{"formula": "tetragonal Ca2SF2", "sg": "No. 139", "xc": "PBE0", "highest zone-centre vibration of the computed cell [cm⁻¹]": 418.5}
{"formula": "InAl2GaP4", "sg": "Pmm2", "xc": "DFT-r2SCAN", "highest zone-centre vibration of the computed cell [cm⁻¹]": 435.1, "energy of mixing from InGa3P4 and InAl3P4 in the Pmm2 structure [meV/atom]": 0.005}
{"formula": "NiAu3", "sg": "C2/m", "xc": "EAM (force field)", "highest zone-centre vibration of the computed cell [cm⁻¹]": 202.8}
{"formula": "monoclinic Hg3CdTe2Se2", "sg": "No. 5", "xc": "SOGGA", "highest zone-centre vibration of the computed cell [cm⁻¹]": 182.5, "energy of mixing from CdHg3Se4 and CdHg3Te4 in the I-42m structure [meV/atom]": 4.993}
{"formula": "Mg2CdHgTe4", "sg": "Pm", "xc": "DFT-HSE06", "highest zone-centre vibration of the computed cell [cm⁻¹]": 265.5, "energy of mixing from MgCdTe2 and MgHgTe2 in the Amm2 structure [meV/atom]": 0.100}
{"formula": "Y2GeMoO8", "sg": "I-4", "xc": "DFT-HSE06", "highest zone-centre vibration of the computed cell [cm⁻¹]": 917.5}
{"formula": "trigonal NbTaSrCaBa2O9", "sg": "No. 156", "xc": "DFT-r2SCAN", "highest zone-centre vibration of the computed cell [cm⁻¹]": 852.2}
{"formula": "tetragonal Au5CuAs2", "sg": "No. 139", "xc": "DFT-PBEsol", "highest zone-centre vibration of the computed cell [cm⁻¹]": 309.6}
{"formula": "triclinic PbSnGe2Si8", "sg": "No. 1", "xc": "DFT-HSE06", "highest zone-centre vibration of the computed cell [cm⁻¹]": 511.4, "energy of mixing from SnGeSi4 and PbGeSi4 in the Cm structure [meV/atom]": 0.389}
{"formula": "FeBe3", "sg": "P4/mmm", "case": "+1.6% uniaxial strain along [110]", "xc": "MACE-MPA-0 (machine-learned potential)", "remark": "not the ground state", "highest zone-centre vibration of the computed cell [cm⁻¹]": 571.5, "energy relative to the unstrained cell [meV/atom]": 1.223, "uniaxial stress, positive in tension [GPa]": 2.891}
{"formula": "BaGa2Se4", "sg": "Cccm", "xc": "DFT-r2SCAN", "highest zone-centre vibration of the computed cell [cm⁻¹]": 288.5}
{"formula": "rhombohedral ZrCaN2", "sg": "No. 166", "xc": "PET-MAD-S 1.6 (machine-learned potential)", "highest zone-centre vibration of the computed cell [cm⁻¹]": 613.8}
{"formula": "orthorhombic Ni2SrGe2", "sg": "No. 69", "xc": "MACE-MPA-0 (machine-learned potential)", "highest zone-centre vibration of the computed cell [cm⁻¹]": 211.8}
{"formula": "rhombohedral Ca2Sr6N4Se", "sg": "No. 160", "xc": "PET-OMat-S (machine-learned potential)", "highest zone-centre vibration of the computed cell [cm⁻¹]": 423.2, "energy of mixing from Ca8N4Se and Sr8N4Se in the F-43m structure [meV/atom]": -1.796}
{"formula": "monoclinic Sn4Sr2SbAs3", "sg": "No. 8", "xc": "DFT-r2SCAN", "highest zone-centre vibration of the computed cell [cm⁻¹]": 184.8, "energy of mixing from SrSn2Sb2 and SrSn2As2 in the R-3m structure [meV/atom]": 10.70}
{"formula": "orthorhombic Hg4Br5ClI2", "sg": "No. 42", "xc": "PET-OMAD-S+D3(BJ) (machine-learned potential)", "highest zone-centre vibration of the computed cell [cm⁻¹]": 238.8}